DFT results

Compound; System; Functional; Remark; ¹⁷⁷Hf isotropic hyperfine parameter a_iso [MHz]; Dipolar ¹⁷⁷Hf hyperfine coupling constant T (A∥ = a_iso + 2T) [MHz]
baddeleyite-type hafnium(IV) oxide; W–Al complex (W_{Hf}–Al_{Hf}), charge -2, spin 3/2, about C1 symmetry, nucleus: Hf with 7 O at 2.03 to 2.27 Å, 3.12 Å from the atom with the most spin; HSE; "hardly checked against measurements for such a metal; the isotropic part lacks core polarization"; 6.60; 0.15